Computed values

compound	space group	method	result
AlSi$_{2}$Te$_{6}$	C2/c	r²SCAN+rVV10	resistivity × MFP, worst axis 504 ×10⁻¹⁶ Ω m²
BiFeMgO$_{5}$	P2$_{1}$/c	r²SCAN+U	2p orbital population per O atom (occupied states) 5.1; centre of gravity of the occupied O 2p states with respect to the top of the valence band -2.45 eV
FeMg$_{6}$O$_{8}$V	Cmmm	r²SCAN+U	first-neighbor distance r(Fe–O) 2.12 angstrom; first-neighbor distance r(Mg–O) 2.12 angstrom; first-neighbor distance r(V–O) 2.12 angstrom
CuRh$_{5}$Zn$_{4}$	P4/mmm	r²SCAN	V/N 13 Å^3/atom
YGeF7	P21/c	r²SCAN	energy above the hull (EAH) 0.0 meV atom⁻¹; E$_{coh}$ 5.06 eV/atom; ρ$_{calc}$ 4.18 g/cm³
Fe2RhCu	P4/mmm	r²SCAN	Fe 3d projected DOS at the Fermi level (states/eV per Fe atom) 0.67; Rh 4d projected DOS at the Fermi level (states/eV per Rh atom) 0.36; Cu 3d projected DOS at the Fermi level (states/eV per Cu atom) 0.13
AlH3	Pnnm	r²SCAN	E(VB) − E(VB−1) 0.00 eV
C$_{16}$H$_{20}$Cl$_{2}$NiO$_{10}$	P$\bar{1}$	r²SCAN+rVV10	3d orbital population per Ni atom (occupied states) 8.2; centre of gravity of the occupied Ni 3d states with respect to the top of the valence band -1.23 eV; 1s orbital population per H atom (occupied states) 0.6; centre of gravity of the occupied H 1s states with respect to the top of the valence band -6.60 eV; 2p orbital population per C atom (occupied states) 2.6; centre of gravity of the occupied C 2p states with respect to the top of the valence band -5.28 eV